DFT results

rev-vdW-DF2 predicts that an adlayer of Cp on Al/Cu-terminated θ-CuAl2(101) (1.41 nm² cell) (remark: not checked against measurements; the surface itself rearranges) has an average formation energy per adsorbate at a coverage of 5.0 nm⁻², relative to gas-phase CH4 and H2 of 5.86 eV.